Computed values

crystal & symmetry & case & functional & result \\
\hline
SrAg2Y & Fm-3m & - & WC & volume 25 Å³/atom \\
La2ZrScGe2 & Immm, #71 & under 8 GPa & HSE06 & calculated band gap 0.0 eV \\
SrTiSb & I4/mmm, #139 & under biaxial strain of +0.5% in the (110) plane & OFR2 & density of states within about 0.2 eV of the Fermi level 1.008 states/eV per atom; energy relative to the unstrained cell 0.237 meV/atom; mean in-plane stress, positive in tension 0.534 GPa \\
SrPbSeO6 & P312, #149 & - & optB86b-vdW & volume 15 Å³/atom \\
FeB-type HfSi & Pnma & +2.25% shear strain between [010] and [100] & HSE06 & calculated band gap 0.0 eV \\
fluorine & I4/m, #87 & under 0.5 GPa & HSE06+D3(BJ) & calculated band gap 6.8 eV \\
In2GaP3 & I-4m2 & -2.25% biaxial strain in the (001) plane & PBEsol & energy relative to the unstrained cell 8.057 meV/atom; mean in-plane stress, positive in tension -2.460 GPa \\
tricalcium tungstate & P21/c, #14 & +2.25% [100]/[010] shear strain & PBEsol & energy relative to the unstrained cell 1.395 meV/atom; shear stress 1.565 GPa \\
Hf2Mo & Cmcm, #63 & under uniaxial strain of +2% in the [010] direction & LDA & density of states within about 0.2 eV of the Fermi level 1.180 states/eV per atom \\
Hg4Br5ClI2 & Fmm2 & - & r2SCAN+D3(BJ) & electron effective mass 0.25 m_e \\
Ta3AlB8 & P6/mmm, #191 & - & HSE06 & density of states within about 0.4 eV of the Fermi level 0.203 states/eV per atom \\
HfPd2P2 & P-3m1, #164 & - & MS-B86bl & density of states within about 0.2 eV of the Fermi level 0.604 states/eV per atom \\